Computed values

PET-OMat-S (machine-learned potential) gives the (001) surface of VB3 (C2/m) (16.5 Å film) a surface energy of 3.1 J/m².

HSE06 predicts that a neutral N vacancy (site 3 of 4) in ZnAl4GeN6 (Cm) (36-atom cell) has a theoretical maximum gap around the Fermi energy of 2.030 eV, a theoretical HOMO-LUMO gap of 1.087 eV, a net μ_spin per cell of 1 μ_B and a largest on-site spin moment of 0.097 μ_B.